Calculated properties

## tetragonal Na₄SeO₅ (I4)
r2SCAN results
electron effective mass m*: 0.59 mₑ

## monoclinic CdTlCl₂F (P2₁/m)
r2SCAN+rVV10 results
electron effective mass m*: 0.69 mₑ

## monoclinic H₂BOF₃·H₂O (P2₁/c)
r2SCAN+rVV10 results
electron effective mass m*: 0.58 mₑ

## rhombohedral Nb₆LaK₂Cl₁₈ (R3̄)
r2SCAN results
electron effective mass m*: 42.00 mₑ

## monoclinic C₈H₁₆N₄O₂ (P2₁/c)
r2SCAN+rVV10 results
electron effective mass m*: 1.00 mₑ

## trigonal RhKCsCl₆ (P312)
r2SCAN+rVV10 results
electron effective mass m*: 26.00 mₑ

## orthorhombic Li₃K₂F₅ (Amm2)
r2SCAN results
electron effective mass m*: 0.75 mₑ

## CsRb2Ca2F7 (I4/mmm)
r2SCAN results
electron effective mass m*: 0.60 mₑ

## trigonal Rb₃NaSe₂O₆ (P3̄m1)
r2SCAN results
electron effective mass m*: 1.50 mₑ

## Cs2ZrAg2Po4 (C222)
r2SCAN+rVV10 results
electron effective mass m*: 0.70 mₑ

## Cd2UOsO8 (Cmmm)
r2SCAN results
electron effective mass m*: 2.80 mₑ

## orthorhombic In₃RbBr₄ (Cmmm)
r2SCAN+rVV10 results
electron effective mass m*: 0.35 mₑ

## Li4PtTiO6 (C2)
r2SCAN results
electron effective mass m*: 4.60 mₑ

## wadsleyite-type dicobalt silicate
r2SCAN+U results
electron effective mass m*: 14.00 mₑ

## monoclinic Mg₃Te₂O₆Br₂ (C2/m)
r2SCAN+rVV10 results
electron effective mass m*: 0.76 mₑ

## triclinic C₃H₁₃Cl₂N₃OPt (P1̄)
r2SCAN+rVV10 results
electron effective mass m*: 2.80 mₑ

## monoclinic C₈H₉NO₂ (P2₁/c)
r2SCAN+rVV10 results
electron effective mass m*: 8.70 mₑ

## orthorhombic NpAuSrTe₃ (Cmcm)
r2SCAN+rVV10 results
electron effective mass m*: 0.88 mₑ

## C18H14N2O3S (P-1)
r2SCAN+rVV10 results
electron effective mass m*: 6.80 mₑ

## monoclinic Mn₃OF₈ (Cc)
r2SCAN+U results
electron effective mass m*: 4.20 mₑ

## KLu(C2O4)2·4H2O (I41/a)
r2SCAN+rVV10 results
electron effective mass m*: 6.70 mₑ

## Ho2HfS5 (Pnma)
r2SCAN results
electron effective mass m*: 0.72 mₑ

## orthorhombic Ho₂BaTe₄ (Pnma)
r2SCAN+rVV10 results
electron effective mass m*: 0.42 mₑ

## KCaBO3 (C2/m)
r2SCAN results
electron effective mass m*: 0.63 mₑ

## hexagonal K₂BO₃ (P6₃/mmc)
r2SCAN results
electron effective mass m*: 7.60 mₑ

## monoclinic BaRbAs₃ (C2/m)
r2SCAN+rVV10 results
electron effective mass m*: 0.91 mₑ

## monoclinic KCuH₂Se₂O₆Cl (P2/c)
r2SCAN results
electron effective mass m*: 21.00 mₑ

## monoclinic lanthanum orthotantalate (P2₁/c)
r2SCAN results
electron effective mass m*: 1.20 mₑ

## hexagonal MoW₃Te₆Se₂ (P6̄m2)
r2SCAN+rVV10 results
electron effective mass m*: 0.68 mₑ

## monoclinic YSmCs₂S₄ (P2/m)
r2SCAN+rVV10 results
electron effective mass m*: 0.51 mₑ

## triclinic C₁₅H₉BrN₂O (P1̄)
r2SCAN+rVV10 results
electron effective mass m*: 6.40 mₑ

## NaLi3Nb4O12 (Im-3)
r2SCAN results
electron effective mass m*: 0.57 mₑ